Simulation summary

## tetragonal AlCu3Ti4 in No. 99, hafnium substitutional on titanium (site 2 of 4), 1 in 16
r2SCAN meta-GGA results
mean density of states in a window of roughly ±0.4 eV centred on EF: 0.508 states/eV per atom

## Bi2STeI2, Br substituting for I (site 2 of 2) in a sheet, 1 in 12
SCAN results
remark: doubtful
CBM depth below vacuum: 4.8 eV

## KLuO2 in P63/mmc, (11-20) surface, 5.0 Å film
DFT (PBEsol) results
E_surf: 1.3 J m-2

## rhombohedral Rh2Sr3Zn in No. 167
HISS results
mean density of states in a window of roughly ±0.4 eV centred on EF: 0.332 states/eV per atom

## rhombohedral C2HfTa in No. 166
r2SCAN meta-GGA results
unit-cell parameter a: 3.207 Å
c-axis length: 15.77 Å

## orthorhombic Hg3Se2Te in No. 25, aluminum substitutional on mercury (site 4 of 4), 1 in 12
HSE06 hybrid DFT results
computed gap between the highest occupied and lowest unoccupied levels: 0.000 eV

## LiCaSb in Pnma, (001) surface, 16.4 Å film
DFT (PBEsol) results
computed bandgap energy: 0.8 eV

## trigonal Bi2O6Sr in No. 162, neutral interstitial hydrogen atom, 27-atom cell, from the pure elements
DFT (PBEsol) results
formation energy: -1.0 eV

## trigonal SeTe7Zn8 in No. 156, neutral tellurium vacancy (site 1 of 7), 48-atom cell, from the pure elements
HSE06 hybrid DFT results
remark: doubtful: it includes the strain energy of another functional's geometry
formation energy: 3.4 eV

## tetragonal Ni4Pd(110) slab in No. 87, 12.0 Å film
HSE06 hybrid DFT results
total magnetic moment per atom: 0.8 Bohr magnetons per atom

## orthorhombic GeMoNb2Si in No. 26
r2SCAN meta-GGA results
mean Ge–neighbor distance (9 nearest neighbors): 2.645 Å

## orthorhombic F5InTi(010) slab in No. 44, 13.4 Å film
MGGAC results
CBM depth below vacuum: 5.9 eV

## tetragonal Ga5PdSc in No. 123
r2SCAN meta-GGA results
unit-cell parameter a: 4.266 Å
c-axis length: 6.607 Å

## SrPt3P in C2/m, neutral Ar interstitial, 30-atom cell, from the pure elements
r2SCAN meta-GGA results
formation energy: 4.9 eV

## rhombohedral Al9Ca2Y in No. 166, neutral aluminum vacancy (site 3 of 3), 48-atom cell
HISS results
mean density of states in a window of roughly ±0.4 eV centred on EF: 0.346 states/eV per atom

## monoclinic Al3C3Hf4Ti2 in No. 15, boron substitutional on carbon (site 2 of 2), 1 in 6
DFT (PBEsol) results
mean density of states in a window of roughly ±0.4 eV centred on EF: 0.431 states/eV per atom

## monoclinic HfNb2Ta2Zr in No. 8
PBEsol+DMFT results
highest long-lived on-site d-electron moment in the paramagnetic (PM) phase: 0.158 μ_B
max. d-shell μ_inst: 1.747 μ_B
ratio of the quasiparticle effective mass to the band mass: 1.050

## orthorhombic Al6Fe8GaIn in No. 69
MS1 results
remark: doubtful: the cells may be in different spin or electronic states, so their differences needn't come from the stated change
mean density of states in a window of roughly ±0.4 eV centred on EF: 0.471 states/eV per atom
near-EF spin polarization: -42.98 %
largest local magnetic moment (spin contribution): 1.116 μ_B

## orthorhombic La3Ni2Si3(110) slab in No. 63, 7.6 Å film
DFT (PBEsol) results
WF: 3.1 eV

## tetragonal F4La2S2Sr(100) slab in No. 139, 4.0 Å film
r2SCAN meta-GGA results
ionization potential (IP): 5.8 eV

## cubic CoGaNiTi in No. 216, molybdenum substitutional on titanium, 1 in 8
DFT (PBEsol) results
substitution energy E_sub: 1.8 eV

## orthorhombic Pt5RhTa6 in No. 71
PET-OMat-S (machine-learned potential) results
cell volume per atom: 16 Å³/atom

## MoWS2Se2 in P2/m
rev-vdW-DF2 results
bulk modulus K: 53 GPa

## ScPt5Zn4 in P4/mmm
HSEsol results
computed bandgap energy: 0.0 eV

## orthorhombic NaO(110) slab in No. 64, 8.6 Å film
HSE06 hybrid DFT results
CBM depth below vacuum: 1.0 eV

## trigonal Pb3S2Se4Sn3 in No. 164
r2SCAN meta-GGA results
cell volume per atom: 27 Å³/atom

## orthorhombic Fe2Pd6V in No. 69
MACE-MPA-0 (machine-learned potential) results
cell volume per atom: 14 Å³/atom

## ScBiSe in P4/nmm, (110) surface, 5.4 Å film
HSE06 hybrid DFT results
remark: doubtful
mean density of states in a window of roughly ±0.2 eV centred on EF: 0.416 states/eV per atom

## PbSnPo2 in R-3m, (10-10) surface, 8.0 Å film
r2SCAN meta-GGA results
CBM depth below vacuum: 4.0 eV

## HfPtNiZn in I-4m2
PET-OMat-S (machine-learned potential) results
wavenumber of the lowest-lying optical phonon at the Brillouin zone centre (negative if imaginary): 124.6 cm-1

## tetragonal CoIrMo2(110) slab in No. 123, 7.6 Å film
MS0 results
mean density of states in a window of roughly ±0.2 eV centred on EF: 0.972 states/eV per atom

## triclinic C8Hf2Mo3Ta3 in No. 1, neutral tantalum vacancy (site 3 of 3), 32-atom cell, from the pure elements
HSE06 hybrid DFT results
remark: doubtful: it includes the strain energy of another functional's geometry
formation energy: 4.7 eV